crystal, symmetry, functional, result
Nb2Os3Sn2, R3m, HSE, density 13.40 g/cm³; nearest-neighbor distance averaged over all atoms 2.670 Å; unit cell dimension a 4.447 Å; lattice parameter c 21.58 Å; Os-site bond distance averaged over the first neighbor shell 2.860 Å
CdSnSi2O6, R-3, HSE, theoretical lowest direct band-gap energy E_dir 2.458 eV; direction-averaged hole mass m_h (harmonic mean) 0.733 m0